{"formula": "L12 Pt₃Zn", "sg": "Pm-3m, no. 221", "xc": "PET-OMat-S (machine-learned potential)", "lowest optical phonon frequency at Γ (imaginary shown as negative) [1/cm]": 90.90}
{"formula": "chalcopyrite cadmium germanium arsenide", "case": "+0.75% biaxial strain in the (001) plane", "xc": "PBEsol", "lowest optical phonon frequency at Γ (imaginary shown as negative) [1/cm]": 42.27}
{"formula": "orthorhombic dimolybdenum carbide", "sg": "Pbcn, no. 60", "case": "at 2.5 GPa", "xc": "LDA", "lowest optical phonon frequency at Γ (imaginary shown as negative) [1/cm]": 147.0}
{"formula": "tetragonal CuCo₂Ni", "sg": "I4/mmm, no. 139", "xc": "EAM (force field)", "lowest optical phonon frequency at Γ (imaginary shown as negative) [1/cm]": 199.1}
{"formula": "monoclinic V₃CN₂", "sg": "C2/m, no. 12", "xc": "PET-OMat-S (machine-learned potential)", "lowest optical phonon frequency at Γ (imaginary shown as negative) [1/cm]": -90.18}
{"formula": "tetragonal ScAuC₂", "sg": "P4/nmm, no. 129", "xc": "PET-OMat-S (machine-learned potential)", "lowest optical phonon frequency at Γ (imaginary shown as negative) [1/cm]": -223.4}
{"formula": "monoclinic CoAg", "sg": "P2/m, no. 10", "xc": "MACE-MPA-0 (machine-learned potential)", "lowest optical phonon frequency at Γ (imaginary shown as negative) [1/cm]": -59.52}
{"formula": "γ-P3N5", "sg": "Imm2", "case": "-2.4% biaxial strain in the (001) plane", "xc": "LDA", "lowest optical phonon frequency at Γ (imaginary shown as negative) [1/cm]": 273.5, "average ε∞": 5.298, "isotropically averaged refractive index n(λ → ∞)": 2.302}
{"formula": "CdI2-type hafnium diselenide", "xc": "optB88-vdW", "lowest optical phonon frequency at Γ (imaginary shown as negative) [1/cm]": 90.66}
{"formula": "Z-phase NbCrN", "case": "-1.5% biaxial strain in the (001) plane, other dimensions held", "xc": "r2SCAN", "lowest optical phonon frequency at Γ (imaginary shown as negative) [1/cm]": 146.8}
{"formula": "Al7N2P3As2", "sg": "Cm", "xc": "GFN1-xTB (tight binding)", "lowest optical phonon frequency at Γ (imaginary shown as negative) [1/cm]": 60.31}
{"formula": "rhombohedral Al₅Ga₂N₇", "sg": "R3m, no. 160", "xc": "PET-OMat-S (machine-learned potential)", "lowest optical phonon frequency at Γ (imaginary shown as negative) [1/cm]": 82.62}
{"formula": "BiSbTe3", "case": "sheet", "xc": "SevenNet-0 (machine-learned potential)", "lowest optical phonon frequency at Γ (imaginary shown as negative) [1/cm]": 35.55}
{"formula": "Si2GeN4", "sg": "P1", "xc": "r2SCAN", "lowest optical phonon frequency at Γ (imaginary shown as negative) [1/cm]": 152.5, "average ε∞": 4.258, "isotropically averaged refractive index n(λ → ∞)": 2.063}
{"formula": "A15 V3Ga", "sg": "Pm-3n", "case": "at 16 GPa", "xc": "PBEsol", "lowest optical phonon frequency at Γ (imaginary shown as negative) [1/cm]": 116.2}
{"formula": "antimony", "case": "two-dimensional structure", "xc": "PET-OMat-S (machine-learned potential)", "lowest optical phonon frequency at Γ (imaginary shown as negative) [1/cm]": 161.3}
{"formula": "trigonal LaBiAl₂O₆", "sg": "P-3m1, no. 164", "xc": "MACE-MPA-0 (machine-learned potential)", "lowest optical phonon frequency at Γ (imaginary shown as negative) [1/cm]": 66.82}
{"formula": "tetragonal ordered LiTa₀.₅Nb₀.₅O₃", "sg": "P4/mmm, no. 123", "xc": "MACE-MPA-0 (machine-learned potential)", "lowest optical phonon frequency at Γ (imaginary shown as negative) [1/cm]": -250.9}
{"formula": "RbLiTa2O6", "sg": "R3m", "xc": "MACE-MPA-0 (machine-learned potential)", "lowest optical phonon frequency at Γ (imaginary shown as negative) [1/cm]": 67.52}
{"formula": "zinc-blende aluminum phosphide", "case": "+2.25% biaxial strain in the (001) plane", "xc": "RPBE", "lowest optical phonon frequency at Γ (imaginary shown as negative) [1/cm]": 405.5, "average ε∞": 8.088, "isotropically averaged refractive index n(λ → ∞)": 2.844, "birefringence (ne − no)": -0.042, "measured": "unstrained AlP (F-43m): electronic permittivity 7.54; unstrained AlP (zincblende, F-43m): refractive index 3 (300 K)"}
{"formula": "trigonal YAlB₂N₄", "sg": "P3m1, no. 156", "xc": "PET-OMat-S (machine-learned potential)", "lowest optical phonon frequency at Γ (imaginary shown as negative) [1/cm]": -66.35}
{"formula": "monoclinic LaAlTa₂O₈", "sg": "C2, no. 5", "xc": "MACE-MPA-0 (machine-learned potential)", "lowest optical phonon frequency at Γ (imaginary shown as negative) [1/cm]": 82.74}
{"formula": "CdZnF4", "sg": "Cmmm", "xc": "PBEsol", "lowest optical phonon frequency at Γ (imaginary shown as negative) [1/cm]": 38.04}
{"formula": "trigonal NaAu₃Se₂", "sg": "P-3m1, no. 164", "xc": "PBE", "lowest optical phonon frequency at Γ (imaginary shown as negative) [1/cm]": -38.69}
{"formula": "tetragonal BaLiTeF", "sg": "P4/nmm, no. 129", "xc": "LDA", "lowest optical phonon frequency at Γ (imaginary shown as negative) [1/cm]": 73.27, "average ε∞": 4.943, "isotropically averaged refractive index n(λ → ∞)": 2.223, "birefringence (ne − no)": -0.158}
{"formula": "rhombohedral B₅P₃As₂", "sg": "R3m, no. 160", "xc": "GFN1-xTB (tight binding)", "lowest optical phonon frequency at Γ (imaginary shown as negative) [1/cm]": 110.9}
{"formula": "tetragonal yttrium tantalate", "sg": "P4/nbm, no. 125", "xc": "PBEsol", "lowest optical phonon frequency at Γ (imaginary shown as negative) [1/cm]": 39.95}
{"formula": "AuZn2", "sg": "I4/mmm", "case": "+2.25% uniaxial strain along [110]", "xc": "PBEsol", "lowest optical phonon frequency at Γ (imaginary shown as negative) [1/cm]": 100.1}
{"formula": "monoclinic SiCl₃", "sg": "C2/m, no. 12", "xc": "SevenNet-l3i5+D3(BJ) (machine-learned potential)", "lowest optical phonon frequency at Γ (imaginary shown as negative) [1/cm]": 24.74}
{"formula": "InGaP2", "sg": "P3m1", "case": "+1.2% biaxial strain in the (0001) plane", "xc": "PET-MAD-S 1.6 (machine-learned potential)", "lowest optical phonon frequency at Γ (imaginary shown as negative) [1/cm]": 67.24}
{"formula": "monoclinic ordered Ga₀.₅Al₀.₅As₀.₇₅Sb₀.₂₅", "sg": "Pm, no. 6", "xc": "PBEsol", "lowest optical phonon frequency at Γ (imaginary shown as negative) [1/cm]": 58.08}
{"formula": "InBNP", "sg": "P-6m2", "xc": "r2SCAN+rVV10", "lowest optical phonon frequency at Γ (imaginary shown as negative) [1/cm]": -113.4}